Ta4V5 (space group No. 164) / PBEsol / density 11.97 g/cm³ / mean distance to the nearest neighbour 2.628 Å / lattice constant a 4.402 Å / lattice constant c 8.091 Å / mean distance from the V site to its 8 nearest neighbours 2.685 Å
Al2In6P2Sb5As (space group Cm) / r2SCAN / density 5.103 g/cm³ / mean distance to the nearest neighbour 2.593 Å / lattice constant a 14.50 Å / lattice constant b 8.770 Å / lattice constant c 10.51 Å / β of the conventional cell 133.6 °